compound	symmetry	method	low-frequency dielectric constant	experiment
AlBO3	C2/c	r²SCAN	5.6	-
CrNbO4	Pbcn	PBEsol+U	54.1	CrNbO4 (P42/mnm): static permittivity 22 (ceramic, at 4 GHz)